Calculated properties

BN (F-43m, #216), -1.5% biaxial strain in the (111) plane
functional: B3LYP
theoretical E_gap: 6.57 eV
lab value: unstrained BN (zincblende, F-43m): band gap 6.4 eV (300 K, indirect)

Cd3TeS2 (Cmc21)
functional: WC
theoretical E_gap: 0.81 eV

In2SeS (R3m, #160), +1.5% biaxial strain in the (0001) plane
functional: PBEsol+D3(BJ)
remark: doubtful: the gap is so narrow that the bands may be crossed or inverted
theoretical E_gap: 0.13 eV

MgI2, 2D sheet
functional: HSE06
theoretical E_gap: 4.62 eV

GeSiN2O (Cc, #9), +1% biaxial strain in the (100) plane
functional: PBE0@PBE
theoretical E_gap: 5.83 eV

K2TeOF4 (Cmcm, #63), at 1.5 GPa
functional: PBE+D3
theoretical E_gap: 4.75 eV

Ti2ZrHfO8 (Cmm2, #35), -0.5% uniaxial strain along [100]
functional: HSE06
theoretical E_gap: 3.91 eV

Al3BP2As2 (Pmm2, #25)
functional: PBEsol
theoretical E_gap: 0.57 eV

rutile-type CoF2
functional: r2SCAN
remark: doubtful
theoretical E_gap: 1.74 eV

Sc6YN7 (R-3m, #166), -1% biaxial strain in the (0001) plane
functional: rSCAN
theoretical E_gap: 0.23 eV

SnSiO4 (P21/c, #14)
functional: GLLB-SC
theoretical E_gap: 4.48 eV

TiSiC2 (P3m1)
functional: PBEsol
theoretical E_gap: 1.09 eV